* Hf0.25Zr0.75O2:Sr (6.25 cat%) in the monoclinic P21/c phase with compensating V_O on 3.12% of sites, zero external stress, random alloy modelled by one Zr23Hf7Sr2O62 SQS: HSE06 hybrid DFT (remark: not checked against measurements) min(apc, bpc, cpc) 5.152 angstrom, bpc (apc ≤ bpc ≤ cpc) 5.235 angstrom, maximum pseudocubic lattice parameter 5.330 angstrom
* the transition state of the gas-phase ligand exchange WH2Cp2 + Al(C2H5)3 → WH(C2H5)Cp2 + AlH(C2H5)2, singlet path: ωB97X-D3(BJ) length of the forming Al–H bond 1.62 angstrom, Mayer bond order of the incipient Al···H bond 0.68
* zinc-blende CdTe [F-43m], Sb on Cd's site: r2SCAN+rVV10 with HSE06 band edges (remark: a further charge may be stable) lower end of the stable charge-state range 0.00 e
* interfacial S in the Mo(110)/Ta-TaN(0001) coincidence interface (Ta-terminated TaN, WC structure type), area per solute 1.05 nm², supercell with 15:14 surface cells, rotation angle 0.4°, in-plane strains in TaN of 1.4% and -0.7%: r2SCAN meta-GGA (remark: not checked against measurements; an idealized interface, with no sites tried inside the TaN) E_seg at the most favorable segregation site, relative to a substitutional site in bulk Mo (negative if bound) -0.80 eV
* amorphous In-Zn-O with In:Zn = 1:3, O atom (bonded to 1 In and 3 Zn; 3.54 Å from the defect) at interstitial H (charge +1; as a hydroxyl; nearest metals Zn at 2.4 Å, Zn at 2.5 Å, In at 2.6 Å, In at 2.7 Å and In at 2.7 Å): LAK on r2SCAN geometries (remark: such values missed their lab check; a learned potential made the glass) C_Q(¹⁷O) -1.18 MHz
* the reaction MoHF5* → MoF5* + H* on Mo(110): r2SCAN+rVV10//rev-vdW-DF2 (remark: the same calculation in rev-vdW-DF2 missed its lab check; the saddle is mainly another motion than the bond's breaking) intrinsic activation energy of the surface step, from the adsorbed reactant 0.51 eV
* amorphous indium gallium zinc oxide with an atomic ratio of In:Ga:Zn = 10:1:1, interstitial H (charge +1): r2SCAN meta-GGA (remark: not checked against measurements; a learned potential made the glass; with the core hole its sign may differ; some sites aren't minima in HSE06; some sites include a lasting rearrangement of the glass) 1σ scatter of initial-state O 1s core-level binding-energy shifts over 28 sites, each averaged over the O (excluding hydroxyl O) within 4 Å of the defect, with respect to the same atoms in the defect-free structure 0.07 eV
* cubic RuSi [No. 221], strained along the (110) plane normal, no lateral cell relaxation: r2SCAN meta-GGA (remark: past the first instability in r2SCAN) lowest normal-mode frequency of a small supercell at tensile strain ε = 9% (centre-of-mass translations omitted, negative for an unstable mode) -3.18 THz, lowest normal-mode frequency of a small supercell at tensile strain ε = 12% (centre-of-mass translations omitted, negative for an unstable mode) -4.81 THz, lowest normal-mode frequency of a small supercell at tensile strain ε = 18% (centre-of-mass translations omitted, negative for an unstable mode) -6.42 THz
* otherwise H-passivated Si(110) surface, reaction NH3(g) → NH2* + H* (dissociative adsorption) at two top atoms that face each other across a trough (bare Si and bare Si), A = 1.25 nm² per surface cell: rev-vdW-DF2//r2SCAN+rVV10 (remark: r2SCAN+rVV10 missed its lab check on barriers) Ea from the adsorbed state 0.17 eV, apparent activation energy (TS relative to the separated reactants) -1.50 eV, reverse activation energy 0.94 eV
* surface decomposition of HCHO* to HCO* + H* on the Al termination of NiAl(100): RPBE//rev-vdW-DF2 (remark: not checked against measurements) surface reaction energy ΔE, each adsorbate in its own cell -0.22 eV
* reaction Ru(EtCp)(dmpd)* → Ru(dmpd)* + (EtCp)* on Ru(0001) precovered with 7.5 CO per nm², 1.59 nm² cell, dmpd: 2,4-dimethylpentadienyl: harmonic transition-state theory on rev-vdW-DF2 (remark: this method missed its lab check on clean surfaces' barriers; a lower path may have been missed; the saddle is mainly another motion than the bond's breaking; may be too fast, as any rise to the separated fragments isn't counted) log10 of the forward rate coefficient in s⁻¹ at 200 °C 3.5, log10 of the forward rate coefficient in s⁻¹ at 300 °C 5.1, log10 of the forward rate coefficient in s⁻¹ at 400 °C 6.3
* SiHI2 adsorbate on the silicon-terminated (10-12) face of TaSi2 already covered by 11.8 additional silicon atoms per square nanometer, in-plane cell area 1.53 nm²: optB88-vdW//rev-vdW-DF2 (remark: the same calculation in rev-vdW-DF2 missed its lab check on clean surfaces; an adsorbed state may be short-lived) change in adsorption energy relative to the clean surface (positive = weaker binding) -0.10 eV